{"formula": "RuNiAl12", "sg": "No. 38", "case": "neutral vacant Al site (VAl) (next to 10 Al and 1 Ru), 42-atom supercell, referenced to the pure elements", "xc": "DFT (PBEsol)", "formation energy [eV]": -0.02}
{"formula": "CuBiSF2", "sg": "No. 63", "xc": "DFT (PBEsol)", "hole mass (harmonic mean over directions) [m_e]": 0.695, "shear modulus (Hill average) [GPa]": 15.19, "Young's modulus (Hill average) [GPa]": 41.23, "Poisson's ratio (Hill average)": 0.357, "longitudinal speed of sound in a polycrystal [km/s]": 3.233}
{"formula": "Hf5TaFe4", "sg": "No. 123", "xc": "DFT (PBEsol)", "formation energy [eV/atom]": -0.24}
{"formula": "Y2Ni2Sn", "sg": "P4/mbm", "case": "(100) surface, 10.9 Å film", "xc": "r2SCAN meta-GGA", "surface energy [J/m2]": 1.39}